Simulation summary

tetragonal HfCuGe2(101) surface (P4/nmm, #129) (10.4 Å film) was studied in r2SCAN+SOC, where its density of electronic states g(E) within roughly 0.2 eV on either side of the Fermi level equals 0.464 states/eV per atom.

Zr4N3 (I4/mmm) was studied in r2SCAN, where its density of electronic states g(E) within roughly 0.2 eV on either side of the Fermi level equals 0.469 states/eV per atom.